DFT results

TaCuTe5 (Cmcm) by hybrid DFT (HSE06) -> calculated band-gap energy 0.00 eV
Cu2CeLaGe2 (P-6m2) by HSE12s -> calculated band-gap energy 0.00 eV
GeSc2S2Te2 (Pmm2), at 0.5 GPa by GAM -> calculated band-gap energy 0.00 eV
InAl2N2As (P3m1), on the lattice of GaAl2N2As by vdW-DF2 -> calculated band-gap energy 0.00 eV
Mg3S2Te (P-3m1) by hybrid DFT (HSE06) -> calculated band-gap energy 0.88 eV
HgCd5S4Te2 (P3m1) by PBEsol0 -> calculated band-gap energy 1.05 eV
β-NiC2O4 by DFT (LDA) -> calculated band-gap energy 0.49 eV
Zn2GaSn (Pmma) by HISS -> calculated band-gap energy 0.00 eV
ZnHgSSe (P3m1) by hybrid DFT (HSE06) -> calculated band-gap energy 1.23 eV
Li8Se3SO16 (P2) by DFT (r2SCAN) -> calculated band-gap energy 4.42 eV
AlGaNb2O8 (Cm), +1% uniaxial strain along [001], other dimensions held by TASK -> calculated band-gap energy 4.36 eV
BaMgAg2Nb2O8 (P-3) by hybrid DFT (HSE06) -> calculated band-gap energy 3.99 eV
TiIn2RbCl6 (R3), +0.75% biaxial strain in the (0001) plane by hybrid DFT (HSE06) (remark: doubtful: the run may have ended in a false, metastable or unconverged electronic or spin state) -> calculated band-gap energy 0.00 eV
monoclinic Bi2O3 by DFT (r2SCAN) -> calculated band-gap energy 2.69 eV; vs experiment: band gap = 2.8 eV (approximate)
C2H8CoN2O4Te2 (P21/c), at 8 GPa by r²SCAN+rVV10 -> calculated band-gap energy 0.40 eV
BiSr5PO2 (Cm) by DFT (r2SCAN) -> calculated band-gap energy 1.48 eV